Calculated properties

HSE06 predicts that Na3Cu2FeO6 (C2/m) (temperature: 300) has a 4-phonon scattering normalised by total scattering for heat-transporting modes at 300 K (phonon Boltzmann equation, HSE06 hybrid DFT) of 5.9 % and a phonon mean free path at which the normalized cumulative κL reaches 0.5 (BTE with HSE06, T = 300 K) of 28.7 nm.

HSE06 gives crednerite CuMnO₂ (temperature: 300) a 4-phonon scattering normalised by total scattering for heat-transporting modes at 300 K (phonon Boltzmann equation, HSE06 hybrid DFT) of 13.1 % and a phonon mean free path at which the normalized cumulative κL reaches 0.5 (BTE with HSE06, T = 300 K) of 93.7 nm.

HSE06 predicts that Ti₂VO₅ (C2/c) (temperature: 300) has a 4-phonon scattering normalised by total scattering for heat-transporting modes at 300 K (phonon Boltzmann equation, HSE06 hybrid DFT) of 5.0 % and a phonon mean free path at which the normalized cumulative κL reaches 0.5 (BTE with HSE06, T = 300 K) of 49.9 nm.

HSE06 predicts that NbVO4 (C2/m) (temperature: 300) has a 4-phonon scattering normalised by total scattering for heat-transporting modes at 300 K (phonon Boltzmann equation, HSE06 hybrid DFT) of 7.1 % and a phonon mean free path at which the normalized cumulative κL reaches 0.5 (BTE with HSE06, T = 300 K) of 39.9 nm.

HSE06 predicts that BaNi₂(AsO₄)₂ (R-3) (temperature: 300) has a 4-phonon scattering normalised by total scattering for heat-transporting modes at 300 K (phonon Boltzmann equation, HSE06 hybrid DFT) of 15.5 % and a phonon mean free path at which the normalized cumulative κL reaches 0.5 (BTE with HSE06, T = 300 K) of 7.4 nm.

HSE06 gives HgCrTeO6 (P312) (temperature: 300) a 4-phonon scattering normalised by total scattering for heat-transporting modes at 300 K (phonon Boltzmann equation, HSE06 hybrid DFT) of 13.7 % and a phonon mean free path at which the normalized cumulative κL reaches 0.5 (BTE with HSE06, T = 300 K) of 12.1 nm.

HSE06 predicts that Cs2MnTe2 (Ibam) (temperature: 300) has a 4-phonon scattering normalised by total scattering for heat-transporting modes at 300 K (phonon Boltzmann equation, HSE06 hybrid DFT) of 16.3 % and a phonon mean free path at which the normalized cumulative κL reaches 0.5 (BTE with HSE06, T = 300 K) of 12.3 nm.

HSE06 gives Gd₂SiO₅ (C2/c) (temperature: 300) a 4-phonon scattering normalised by total scattering for heat-transporting modes at 300 K (phonon Boltzmann equation, HSE06 hybrid DFT) of 6.9 % and a phonon mean free path at which the normalized cumulative κL reaches 0.5 (BTE with HSE06, T = 300 K) of 33.7 nm.

HSE06+D3 predicts that ZrSnTe₄ (Cmc2₁) (temperature: 300) has a 4-phonon scattering normalised by total scattering for heat-transporting modes at 300 K (phonon Boltzmann equation, HSE06 hybrid DFT) of 4.6 % and a phonon mean free path at which the normalized cumulative κL reaches 0.5 (BTE with HSE06, T = 300 K) of 44.4 nm.

HSE06 predicts that inverse spinel NiFe₂O₄ (P4₁22) (temperature: 300, grain: 20) has a 4-phonon scattering normalised by total scattering for heat-transporting modes at 300 K (phonon Boltzmann equation, HSE06 hybrid DFT) of 3.7 % and a phonon mean free path at which the normalized cumulative κL reaches 0.5 (BTE with HSE06, T = 300 K) of 219.6 nm.

HSE06 predicts that laihunite (Fe₃Si₂O₈) (temperature: 300) has a 4-phonon scattering normalised by total scattering for heat-transporting modes at 300 K (phonon Boltzmann equation, HSE06 hybrid DFT) of 4.8 % and a phonon mean free path at which the normalized cumulative κL reaches 0.5 (BTE with HSE06, T = 300 K) of 35.3 nm.

HSE06+D3 gives MoBr3 (P63/mcm) (temperature: 300) a 4-phonon scattering normalised by total scattering for heat-transporting modes at 300 K (phonon Boltzmann equation, HSE06 hybrid DFT) of 30.9 % and a phonon mean free path at which the normalized cumulative κL reaches 0.5 (BTE with HSE06, T = 300 K) of 9.2 nm.

HSE06+D3 predicts that Pt2Se3 (R-3m) has a 4-phonon scattering normalised by total scattering for heat-transporting modes at 300 K (phonon Boltzmann equation, HSE06 hybrid DFT) of 4.3 %, a phonon mean free path at which the normalized cumulative κL reaches 0.5 (BTE with HSE06, T = 300 K) of 67.9 nm and a fraction of bulk lattice thermal conductivity retained at a grain size of 50 nm at 300 K (HSE06) of 42.3 %.

HSE06 gives fluorite EuF₂ (temperature: 300) a 4-phonon scattering normalised by total scattering for heat-transporting modes at 300 K (phonon Boltzmann equation, HSE06 hybrid DFT) of 8.9 % and a phonon mean free path at which the normalized cumulative κL reaches 0.5 (BTE with HSE06, T = 300 K) of 21.4 nm.

HSE06 predicts that SrGe4O9 (P321) (temperature: 300) has a 4-phonon scattering normalised by total scattering for heat-transporting modes at 300 K (phonon Boltzmann equation, HSE06 hybrid DFT) of 10.4 % and a phonon mean free path at which the normalized cumulative κL reaches 0.5 (BTE with HSE06, T = 300 K) of 3.7 nm.

HSE06 predicts that Mg₂VO₃ (P-3m1) (temperature: 300) has a 4-phonon scattering normalised by total scattering for heat-transporting modes at 300 K (phonon Boltzmann equation, HSE06 hybrid DFT) of 7.1 % and a phonon mean free path at which the normalized cumulative κL reaches 0.5 (BTE with HSE06, T = 300 K) of 25.8 nm.

HSE06 predicts that LaMoO₃ (Pnma) (temperature: 300) has a 4-phonon scattering normalised by total scattering for heat-transporting modes at 300 K (phonon Boltzmann equation, HSE06 hybrid DFT) of 7.4 % and a phonon mean free path at which the normalized cumulative κL reaches 0.5 (BTE with HSE06, T = 300 K) of 39.0 nm.

HSE06 gives AgCuHgGeTe4 (I-4) (temperature: 300) a 4-phonon scattering normalised by total scattering for heat-transporting modes at 300 K (phonon Boltzmann equation, HSE06 hybrid DFT) of 19.3 % and a phonon mean free path at which the normalized cumulative κL reaches 0.5 (BTE with HSE06, T = 300 K) of 90.3 nm.

HSE06 predicts that RuIr₂Te₆ (C2/m) (temperature: 300) has a 4-phonon scattering normalised by total scattering for heat-transporting modes at 300 K (phonon Boltzmann equation, HSE06 hybrid DFT) of 4.2 % and a phonon mean free path at which the normalized cumulative κL reaches 0.5 (BTE with HSE06, T = 300 K) of 75.4 nm.

HSE06 gives Y₆Pt₂C (C2/m) (temperature: 300) a 4-phonon scattering normalised by total scattering for heat-transporting modes at 300 K (phonon Boltzmann equation, HSE06 hybrid DFT) of 3.6 % and a phonon mean free path at which the normalized cumulative κL reaches 0.5 (BTE with HSE06, T = 300 K) of 21.2 nm.

HSE06 gives Ca2Mn3O8 (C2/m) (temperature: 300) a 4-phonon scattering normalised by total scattering for heat-transporting modes at 300 K (phonon Boltzmann equation, HSE06 hybrid DFT) of 3.0 % and a phonon mean free path at which the normalized cumulative κL reaches 0.5 (BTE with HSE06, T = 300 K) of 59.9 nm.